1. gas-phase ligand exchange Ta((CH3)3CN)(N(CH3)2)3 + Si2H6 → TaH((CH3)3CN)(N(CH3)2)2 + CH3N(CH3)SiH2SiH3: ωB97X-D3(BJ) Ta-H distance (new bond in the first product) 1.82 Å, Ta-H Mayer bond order (new bond in the first product) 0.98, Hirshfeld charge on the Ta in the first product 0.59 e, Si-N distance (new bond in the second product) 1.72 Å, Si-N Mayer bond order (new bond in the second product) 1.12, Hirshfeld charge on the Si at the reaction site in the second product 0.26 e
2. gaseous TaH4, name: tantalum tetrahydride: ωB97X-D3(BJ) Ta-H distance (center to ligand) 1.774 Å, smallest H-Ta-H angle 106 degrees, largest H-Ta-H angle 111 degrees
3. gaseous TaH⁻, quartet, anion of: tantalum monohydride: ωB97X-D3(BJ) Ta-H distance 1.869 Å
4. gaseous TaH2Cl2⁻, triplet, anion of: dichlorodihydridotantalum: ωB97X-D3(BJ) Ta-H distance (center to ligand) 1.810 Å, Ta-Cl distance (center to ligand) 2.391 Å, Cl-Ta-Cl angle 114 degrees, Cl-Ta-H angle 110 degrees, H-Ta-H angle 103 degrees